DFT results

Task: estimate the PBEsol result for cubic Ti7AlN8 (Fm-3m).
Answer: volume 9 Å³ per atom

Task: estimate the r2SCAN+rVV10 result for trigonal BeSrSbH (P3m1).
Answer: volume 19 Å³ per atom

Q: What does r²SCAN give for orthorhombic Co2Zr3Sc (Cmme)?
A: The volume is 19 Å³ per atom.

Task: estimate the r2SCAN+rVV10 result for triclinic WIn15Se16S8 (P1).
Answer: volume 32 Å³ per atom

Q: What does r²SCAN give for orthorhombic Ga2Sc5Te2 (Cmce)?
A: The volume is 22 Å³ per atom.

Task: estimate the r²SCAN result for Sn7GeO16 (Immm).
Answer: volume 12 Å³ per atom

Task: estimate the r²SCAN result for triclinic WTa12Bi3O36 (P1).
Answer: volume 13 Å³ per atom

Task: estimate the r²SCAN result for monoclinic CoLa2CaO6 (P21/c).
Answer: volume 13 Å³ per atom

Q: What does r2SCAN+rVV10 give for hexagonal CsSb4O6I (P6/mmm)?
A: The volume is 23 Å³ per atom.

Task: estimate the r²SCAN result for orthorhombic TaCuNa2Se4 (Fddd).
Answer: volume 27 Å³ per atom

Task: estimate the r²SCAN result for alpha-Cu4Ti.
Answer: volume 12 Å³ per atom

Q: What does BEEF-vdW give for trigonal Zn4Rh2Li3 (P-3m1)?
A: The volume is 14 Å³ per atom.

Task: estimate the r²SCAN result for orthorhombic Ni5BaGe3 (Cmcm).
Answer: volume 16 Å³ per atom

Task: estimate the r²SCAN result for monoclinic V3CsO8 (P21/m).
Answer: volume 15 Å³ per atom

Q: What does r2SCAN+rVV10 give for rhombohedral Y4Ra3O9 (R-3)?
A: The volume is 17 Å³ per atom.

Task: estimate the r²SCAN result for monoclinic IrFe8Cu16Si7Se32 (C2).
Answer: volume 21 Å³ per atom